{"compound": "IrCuIn4", "space_group": "P4/mmm", "method": "r²SCAN", "a [Å]": 4.481, "lattice parameter c [Å]": 6.316}
{"compound": "TiTaMoRh", "space_group": "F-43m", "system": "(110) surface, 11.1 Å film", "method": "HSE", "calculated electronic band gap [eV]": 0.00}
{"compound": "YRu4P2", "space_group": "P42/mnm", "system": "(001) surface, 7.5 Å film", "method": "r²SCAN", "surface energy σ [J m-2]": 2.33}
{"compound": "Fe5Co2Ni5", "space_group": "C2/m", "method": "HSE", "remark": "doubtful: it includes the strain energy of another functional's geometry", "formation energy from the elements [eV atom⁻¹]": -0.12}
{"compound": "CdZn5S5Se", "space_group": "Cm", "system": "neutral Se-on-S antisite (site 3 of 5), 36-atom cell, from the pure elements", "method": "HSE", "remark": "doubtful: it includes the strain energy of another functional's geometry", "E_form [eV]": 0.24}
{"compound": "Ti6GaSi", "space_group": "P-6m2", "method": "AM05", "D(E) averaged from about 0.4 eV below to about 0.4 eV above EF [states/eV per atom]": 1.017}
{"compound": "NbCrMo4", "space_group": "P2/m", "method": "r²SCAN", "elastic Debye temperature θD [K]": 454.1}
{"compound": "ordered In0.6Al0.4P0.2As0.8(100) surface", "space_group": "Imm2", "system": "slab thickness = 4.1 Å", "method": "HSE", "EA [eV]": 3.39}